compound  system  functional  remark  energetically favored charge state across the whole 4H-SiC bandgap [e]
C interstitial near SiO₂ on polar-face 4H-SiC  1.0 Å into the amorphous SiO2 from interface 1, the Si face, (0001), of 4H-SiC against SiO2, bonded to 1 H + 1 O + 1 Si at charge +2, bonded to 1 O + 3 Si at charge -2  TASK  one site in one model; shallow levels aren't counted; the defect moves or rebonds away from this site  0.00